Simulation summary

[ωB97X-D3(BJ)] gaseous CHF2CH2⁺, singlet, rearranged, cation of: 2,2-difluoroethyl radical: Hirshfeld charge on each F atom = 0.11 e